- YPdGa6 (P4/mmm): r2SCAN meta-GGA stiffness coefficient c11 106 GPa, stiffness coefficient c12 73.8 GPa, stiffness coefficient c13 81.2 GPa, stiffness coefficient c33 125 GPa, stiffness coefficient c44 23.7 GPa, stiffness coefficient c66 16.0 GPa
- Sc3Hf2Co2 (C2/m): r2SCAN meta-GGA stiffness coefficient c46 3.6 GPa
- Ag₃HfS₄ (P4̄3m): r2SCAN+rVV10 stiffness coefficient c11 56.0 GPa, stiffness coefficient c12 11.9 GPa, stiffness coefficient c44 3.7 GPa
- ClGdO₃Ti (C2/m): r2SCAN meta-GGA stiffness coefficient c44 34.8 GPa, stiffness coefficient c55 47.2 GPa, stiffness coefficient c66 37.3 GPa, stiffness coefficient c15 -22.8 GPa, stiffness coefficient c25 2.1 GPa, stiffness coefficient c35 -5.0 GPa
- NiTe₂Y₆ (P6̄2m): r2SCAN+rVV10 stiffness coefficient c11 105 GPa, stiffness coefficient c12 45.9 GPa, stiffness coefficient c13 39.7 GPa, stiffness coefficient c33 110 GPa, stiffness coefficient c44 49.6 GPa
- As₂Sc₄SeTe (P2/m): r2SCAN meta-GGA stiffness coefficient c11 153 GPa, stiffness coefficient c12 42.6 GPa, stiffness coefficient c13 53.6 GPa, stiffness coefficient c22 153 GPa, stiffness coefficient c23 52.4 GPa, stiffness coefficient c33 137 GPa
- beta-HNb: r2SCAN meta-GGA stiffness coefficient c11 255 GPa, stiffness coefficient c12 126 GPa, stiffness coefficient c13 119 GPa, stiffness coefficient c22 291 GPa, stiffness coefficient c23 194 GPa, stiffness coefficient c33 301 GPa
- Ba₂CaO₆Pd₃ (Fmmm): r2SCAN meta-GGA stiffness coefficient c44 10.1 GPa, stiffness coefficient c55 27.1 GPa, stiffness coefficient c66 17.6 GPa
- gamma-MnSe: r2SCAN meta-GGA stiffness coefficient c11 70.9 GPa, stiffness coefficient c12 42.6 GPa, stiffness coefficient c13 40.1 GPa, stiffness coefficient c33 82.6 GPa, stiffness coefficient c44 12.6 GPa
- Ag₃GeSr₂ (Pmm2): r2SCAN meta-GGA stiffness coefficient c44 18.0 GPa, stiffness coefficient c55 21.7 GPa, stiffness coefficient c66 19.4 GPa
- Se₆TeTi₂ (C2/m): r2SCAN+rVV10 stiffness coefficient c11 44.9 GPa, stiffness coefficient c12 17.6 GPa, stiffness coefficient c13 36.2 GPa, stiffness coefficient c22 104 GPa, stiffness coefficient c23 17.9 GPa, stiffness coefficient c33 58.8 GPa
- Ni₂O₅Sr₃ (Immm): r2SCAN+U stiffness coefficient c44 87.9 GPa, stiffness coefficient c55 55.0 GPa, stiffness coefficient c66 63.4 GPa
- m-HfO₂: r2SCAN meta-GGA stiffness coefficient c44 96.0 GPa, stiffness coefficient c55 99.7 GPa, stiffness coefficient c66 142 GPa, stiffness coefficient c15 47.5 GPa, stiffness coefficient c25 -9.6 GPa, stiffness coefficient c35 7.3 GPa
- O₆RhSr₂Y (P2₁/c): r2SCAN meta-GGA stiffness coefficient c44 60.7 GPa, stiffness coefficient c55 53.3 GPa, stiffness coefficient c66 77.7 GPa, stiffness coefficient c15 -4.5 GPa, stiffness coefficient c25 0.1 GPa, stiffness coefficient c35 2.1 GPa
- BaInMg₂ (Cmcm): r2SCAN meta-GGA stiffness coefficient c11 59.1 GPa, stiffness coefficient c12 15.4 GPa, stiffness coefficient c13 17.4 GPa, stiffness coefficient c22 54.9 GPa, stiffness coefficient c23 11.1 GPa, stiffness coefficient c33 66.6 GPa
- CoTa2S6 (C2/m): r2SCAN+rVV10 stiffness coefficient c46 -3.9 GPa